First-principles data

Ba4SbTe2Br in I4/mmm, (100) surface, film 10.3 angstroms in thickness | rev-vdW-DF2 | electron affinity 2.7 eV
TiCo in Pnma, (010) surface, film 10.2 angstroms in thickness | GGA-PBEsol (remark: doubtful: this method may have relaxed the cell to another structure than the given one) | work function Φ 4.5 eV
YMn2B2 in I4/mmm, No. 139, neutral yttrium on the manganese site, 25-atom cell, from the pure elements | r²SCAN+rVV10 | formation energy 4.1 eV
MgAgCl3 in P21/m, (010) surface, 13.0 Å film | GGA-PBEsol | surface energy 0.2 J/m²